Computed values

formula & space group & system & functional & DOS within ~0.2 eV of E$_{F}$ [states/eV per atom] \\
\hline
Ni$_{6}$Zn$_{8}$Ga & R$\bar{3}$ & (10$\bar{1}$1) facet, t$_{film}$ = 11.1 Å & DFT-PBEsol & 0.525 \\